Computed values

[HSE] Sn2SSe3, freestanding sheet: computed smallest valence-to-conduction band gap at the same k-point = 1.561 eV
[DFT-LDA] Ag (remark: doubtful: it includes the strain energy of another functional's geometry): total-energy difference E − E_R-3m = -1.21 meV atom⁻¹
[r²SCAN] NaGa4 in I4/mmm, -3.6% biaxial strain in the (001) plane, other dimensions held: density of states within about 0.2 eV of the Fermi energy = 0.162 states/eV per atom, strain-induced change in total energy = 22.72 meV atom⁻¹, average in-plane normal stress (+ tensile, − compressive) = -5.330 GPa
[r²SCAN] K4HI3 in P4/mmm, on the lattice of K4HBr3: computed electronic band gap = 4.22 eV
[mBJ] Sc2InN3 in Immm, -1.2% biaxial strain in the (001) plane: computed smallest valence-to-conduction band gap at the same k-point = 2.518 eV
[rVV10] HfTiN in Cmmm, +1.5% biaxial strain in the (001) plane: density of states within about 0.2 eV of the Fermi energy = 0.456 states/eV per atom
[r²SCAN+rVV10] GeSb2Se4 in R3m, #160: V/N = 25.9 Å³ per atom
[GGA-PBEsol] HfSiO4 in F-43m, #216: static dielectric constant = 3.8 [expt.: HfSiO4 (amorphous): static permittivity = 15]
[HSEsol] AgCrS2 (silver chromium sulfide) in R3m, #160, +1% biaxial strain in the (0001) plane: magnetic moment = 0.75 μB/atom
[PET-MAD-S 1.6 (machine-learned potential)] AlGaBP3 in P3m1, #156: V/N = 17.4 Å³ per atom
[PBE+D3(BJ)] TaAsCl in P-6m2, #187, P-6m2 order with 0% unlike pairs: V/N = 18.6 Å³ per atom
[DFT-LDA] Al8As7Sb in Pm, #6: conduction-band effective mass = 0.14 m₀
[MACE-MPA-0 (machine-learned potential)] CoNi3Si8 (cobalt nickel silicide) in C2/m, #12: V/N = 13.3 Å³ per atom
[HSE06@PBE] Y2GeSiO7 in Cm, #8, -1.5% uniaxial strain along [001], other dimensions held: computed electronic band gap = 6.21 eV
[r²SCAN] Li8PtO6 (lithium platinum oxide) in R-3, #148: V/N = 8.4 Å³ per atom
[GGA-PBEsol] TiHf3SSe7, freestanding sheet, +4% biaxial strain in its plane: E_vac − E_CBM = 5.38 eV
[GGA-PBEsol] Li2SrSnS4 (lithium strontium tin sulfide) in I-42m, #121, at 2 GPa: a-axis lattice constant = 6.583 Å, c lattice constant = 7.639 Å, density = 3.496 g/cm^3, average nearest-neighbor distance ⟨dNN⟩ = 2.474 Å, minimum first-shell coordination distance d_min of Li = 2.419 Å, first-shell Li bond distance (max.) = 2.419 Å [expt.: Li2SrSnS4 (tetragonal, I-42m) at ambient pressure: a = 6.659, c = 7.918 Å, density = 3.296 g/cm³ (calculated from X-ray cell)]
[GGA-PBEsol] Ag3CuNi2Sn2 in Amm2: a-axis lattice constant = 4.429 Å, length of lattice vector b = 5.822 Å, c lattice constant = 9.654 Å, density = 9.897 g/cm^3, average nearest-neighbor distance ⟨dNN⟩ = 2.703 Å
[PBE+D3(BJ)] AlB3N4 in Imm2, #44 (remark: doubtful): length of lattice vector b = 12.55 Å
[PET-OMAD-S (machine-learned potential)] YIn2GaN4 in I4/mmm: bulk elastic modulus = 173 GPa
[GGA-PBE] Sn2GeC in P3m1, #156: density = 5.892 g/cm^3, average nearest-neighbor distance ⟨dNN⟩ = 2.348 Å, a-axis lattice constant = 3.947 Å, c lattice constant = 6.728 Å, mean C-site bond distance (CN = 4) = 2.327 Å
[GGA-PBEsol] rocksalt SnTe in Fm-3m, #225, at 3 GPa: computed electronic band gap = 0.00 eV [expt.: SnTe (NaCl type, Fm-3m) at ambient pressure: band gap = 0.3 eV]
[r²SCAN] Pd, at 1.5 GPa: a-axis lattice constant = 3.901 Å, density = 11.90 g/cm^3, average nearest-neighbor distance ⟨dNN⟩ = 2.759 Å, minimum first-shell coordination distance d_min of Pd = 2.759 Å, first-shell Pd bond distance (max.) = 2.759 Å, volume strain εV = -0.792 % [expt.: Pd (Fm-3m) at ambient pressure: a = 3.88 Å; Pd (cubic, Fm-3m) at ambient pressure: density = 12 g/cm³ (293 K)]
[DFT-LDA] Na-Sn compound NaSn3 in Pm-3m, #221, +2.4% uniaxial strain along [001]: density of states within about 0.2 eV of the Fermi energy = 0.415 states/eV per atom, uniaxial stress (tension positive) = 0.566 GPa